Computed values

crystal & system & method & remark & electron affinity [eV] \\
\hline
tungsten(IV) sulfide (WS2) & 2D slab & rev-vdW-DF2 & - & 4.0 \\
SnSb2Te4 & 2D slab & LDA & - & 4.5 \\
WSTe & 2D slab, bilayer, 0° twist, S atop W & r²SCAN & doubtful & 3.1 \\
MoS2 & sheet, two layers, parallel, S over Mo & r²SCAN & doubtful & 4.3 \\
Ga2TeSe & sheet, two layers, parallel, Te over Se & HSE06 & doubtful & 4.2 \\
plumbous chloride (PbCl2) & 2D slab, 2L, parallel orientation, Cl eclipsing Cl & r²SCAN & - & 4.2 \\
molybdenum(IV) selenide (MoSe2) & 2D slab, 180°-twisted bilayer with Se in the hollow position & HSE06@PBE & - & 3.5 \\
Sb2SSeTe & 2D slab, bilayer, 0° twist, Te atop Se & r2SCAN+D3(BJ) & doubtful & 5.5 \\
ordered In0.5Ga0.5S & 2D slab & PBE+D3(BJ) & doubtful & 4.5 \\
WSeTe & 2D slab, 180°-twisted bilayer with Se in the hollow position & LAK & doubtful & 2.9 \\
zirconium disulphide (ZrS2) & 2D slab, bilayer, parallel stacking, S above subsurface S & rev-vdW-DF2 & - & 5.6 \\
indium(II) telluride (InTe) & 2D slab, bilayer, 0° twist, Te atop In & PBE+D3 & - & 4.0 \\
molybdenum(IV) telluride (MoTe2) & 2D slab, 2L, parallel orientation, Te eclipsing Te & optB86b-vdW & - & 4.0 \\
PtO2 & sheet, two layers, turned 180°, O over a deeper O & PBE+D3(BJ) & - & 5.5 \\
ordered GaSe0.5S0.5 & 2D slab, bilayer, 0° twist, S atop Ga & LDA & doubtful & 3.9 \\
SnS2 & sheet & LDA & - & 5.4 \\
MoSeTe & 2D slab, two monolayers stacked with a 180° twist, selenium above molybdenum & PBE+D3(BJ) & doubtful & 3.4 \\
indium(II) sulfide (InS) & 2D slab & PBE+D3(BJ) & - & 4.5 \\
bismuth sulphide (Bi2S3) & 2D slab & r2SCAN+D3(BJ) & - & 5.2 \\
cadmium difluoride (CdF2) & 2D slab & LDA & - & 5.5 \\
dibismuth tritelluride (Bi2Te3) & 2D slab, 180°-twisted bilayer, Te-on-Te stacking & r2SCAN+D3(BJ) & - & 4.2 \\
Y2Te2Se & 2D slab, 180°-twisted bilayer, Te-on-Te stacking & revPBE+D3(BJ)-ATM & - & 4.9 \\
CoBr2 & sheet & LDA+U & - & 4.8 \\
VPO3 & 2D slab, 180°-twisted bilayer, O-on-O stacking & r2SCAN+rVV10 & doubtful: the cells may be in different spin or electronic states, so their differences needn't come from the stated change & 3.8 \\
tungsten(IV) telluride (WTe2) & 2D slab & HSE06 & - & 3.4 \\
dibismuth triselenide (Bi2Se3) & 2D slab & PBE+D4 & - & 5.0 \\
BiSbTe3 & sheet, two layers, turned 180°, Te over Te & HSE06@PBE & doubtful & 4.1 \\
Sc2SeTe2 & 2D slab & r2SCAN+rVV10 & doubtful & 4.8 \\
PtSSe & 2D slab & r²SCAN & doubtful & 4.2 \\
tungsten(IV) selenide (WSe2) & 2D slab & LDA & - & 3.7 \\
InGaSeTe & sheet & PBE+D3(BJ) & doubtful & 3.7 \\
WSSe & 2D slab, 180°-twisted bilayer with Se in the hollow position & PBE+D3(BJ) & doubtful & 4.6 \\